Calculated properties

Compound & Symmetry & Case & Method & Energy of formation [eV] \\
\hline
RbAg3CdC6N6 & P312, no. 149 & neutral C vacancy, 34-atom supercell, referenced to the pure elements & r²SCAN & 3.35 \\